Simulation summary

| compound | space group | system | functional | remark | result | expt. |
|---|---|---|---|---|---|---|
| B19 MoRh | - | (001) slab, d_slab = 4.8 Å | SevenNet-l3i5 (machine-learned potential) | - | specific surface energy 1.69 J/m^2 | - |
| Pb₂FeBiO₆ | C2/m | - | DFT-LDA | not the ground state; doubtful: it includes the strain energy of another functional's geometry | E_f -1.42 eV per atom | - |
| wolframite-type MgMoO₄ | P2/c | substitutional Zr on the Mg site (Zr_{Mg}), substitution level 1/4 | DFT (PBEsol) | - | total spin moment per cell 1.998 μB; highest spin magnetic moment among all atomic sites 0.456 μB | - |
| La₂Au₄Al₃Si | P4̄m2 | substitutional Zn on the Au site (Zn_{Au}) (site 1 of 3), substitution level 1/16 | PET-OMat-S (machine-learned potential) | - | energy of substitution 0.70 eV | - |
| Hf₂CBi | P6₃/mmc | (112̄0) slab, d_slab = 6.8 Å | r2SCAN+SOC | doubtful: it includes the strain energy of another functional's geometry | specific surface energy 1.61 J/m^2 | - |
| TaZn₃ | P4/mmm | substitutional Cu on the Zn site (Cu_{Zn}) (next to 4 Ta and 8 Zn), substitution level 1/24 | HSE06 hybrid DFT | - | density of states within about 0.4 eV of the Fermi energy 0.208 states/eV per atom | - |
| V2CrGaO6 | R3 | Ni substituting for V (site 1 of 2), 1 in 8 | r2SCAN+rVV10 | - | energy of substitution 2.95 eV | - |
| Sc₃BiTe₂ | Immm | (001) slab, d_slab = 12.4 Å | HSE12s | doubtful: it includes the strain energy of another functional's geometry | specific surface energy 0.69 J/m^2 | - |
| Sc2IrAl | P4/mmm | - | BEEF-vdW | - | E_f -0.76 eV per atom | - |
| Au₆Sn₂Bi | C2/c | (001) slab, d_slab = 14.0 Å | HSE06 hybrid DFT | - | vacuum work function 4.31 eV | - |
| Ba₅Ca | Amm2 | - | BEEF-vdW | doubtful: it includes the strain energy of another functional's geometry | E_f 0.03 eV per atom | - |
| Ta₂Mo₃ | P4/mmm | (001) slab, d_slab = 8.0 Å | r2SCAN meta-GGA | - | density of states within about 0.2 eV of the Fermi energy 1.463 states/eV per atom | - |
| Ca₃Zn | Pnma | (010) slab, d_slab = 5.0 Å | DFT (PBEsol) | - | specific surface energy 0.57 J/m^2 | - |
| Sr₃SSe₂ | P3̄m1 | neutral S vacancy (V_{S}), periodic cell with 24 atoms | DSH | - | calculated widest DOS gap near the Fermi level E_F 2.200 eV; calculated HOMO-LUMO gap 1.436 eV | - |
| Zr₃In₂Al | P4/mmm | - | SevenNet-0 (machine-learned potential) | - | volume per atom 21.4 Å^3/atom | - |
| Mo₂C | R3̄m | (112̄0) slab, d_slab = 8.9 Å | r2SCAN+SOC | - | vacuum work function 4.00 eV | Mo2C (phase not stated): work function = 4.74 eV |
| ordered SrNiSn₀.₅Si₁.₂₅Ge₀.₂₅ | Cm | - | r2SCAN meta-GGA | - | volume per atom 19.9 Å^3/atom | - |
| CoPdPt2Cu10 | Pm | - | MACE-MPA-0 (machine-learned potential) | - | speed of sound (shear waves, polycrystal) 2.344 km/s; Debye temperature (elastic) 333.2 K | - |
| Rh₂Ga₂Ge | P3̄m1 | - | r2SCAN meta-GGA | - | E_f -0.51 eV per atom | - |
| VIrAl₂ | Fm3̄m | (110) slab, d_slab = 4.3 Å | HLE17 | doubtful | vacuum work function 5.09 eV | - |
| Ti₂CrIr | Fm3̄m | (110) slab, d_slab = 8.6 Å | r2SCAN+rVV10 | - | density of states within about 0.2 eV of the Fermi energy 0.726 states/eV per atom; degree of spin polarisation around E_F -44.64 %; highest spin magnetic moment among all atomic sites 3.614 μB | - |
| TiVO₄ | P2₁/m | (010) slab, d_slab = 9.2 Å | DFT (PBEsol) | - | specific surface energy 0.60 J/m^2 | - |
| Hf₂TaS₃Te₃ | Cm | 2D form, 2 ML | r2SCAN+D3(BJ) | - | calculated band gap 0.00 eV | - |
| TiTeSe₄O₁₂ | P1̄ | - | MACE-MPA-0 (machine-learned potential) | - | G_VRH 18.65 GPa; polycrystalline Young's modulus (Hill) 47.58 GPa; maximum zone-centre vibrational frequency of the computational cell 818.9 cm^-1; Poisson's ratio (Voigt–Reuss–Hill average) 0.275; longitudinal sound velocity v_l (polycrystalline) 3.926 km/s; speed of sound (shear waves, polycrystal) 2.186 km/s | - |
| Fe5Co3Pd2 | P4/mmm | (101) surface, 5.4 Å film | HSE06 hybrid DFT | doubtful: it includes the strain energy of another functional's geometry | specific surface energy 2.21 J/m^2 | - |
| Mo3Ru2Ni | P-6m2 | (11-20) surface, 4.1 Å film | DFT (PBEsol) | doubtful | density of states within about 0.2 eV of the Fermi energy 1.230 states/eV per atom | - |
| Ru₄Sb₃AsS₄ | P1 | - | HSE06 hybrid DFT | - | E_f -0.62 eV per atom | - |
| Sc₂SbSe | P6̄m2 | substitutional Bi on the Sb site (Bi_{Sb}), substitution level 1/12 | r2SCAN meta-GGA | - | energy of substitution 0.69 eV | - |
| SrIn5 | P6/mmm | (10-10) surface, 4.5 Å film | r2SCAN meta-GGA | - | mean distance to the closest neighbouring atom 3.088 Å; film thickness measured between the outermost atomic centers 3.073 Å; minimum distance between any two atoms 2.907 Å | - |
| Na₄CdAs₂ | R3̄m | neutral Na vacancy (V_{Na}) (9-fold site), periodic cell with 28 atoms | r2SCAN meta-GGA | doubtful | total spin moment per cell 0.316 μB; highest spin magnetic moment among all atomic sites 0.038 μB | - |
| Fe₂Pd₃Pt₃ | Fmmm | - | GAM | not the ground state | mixing energy relative to FePd₃ and FePt₃ in the Pm3̄m structure 2.015 meV per atom | - |
| Ni2CuBi4 | P21/m | Au substituting for Cu, 1 in 4 | DFT (PBEsol) | - | density of states within about 0.4 eV of the Fermi energy 0.403 states/eV per atom | - |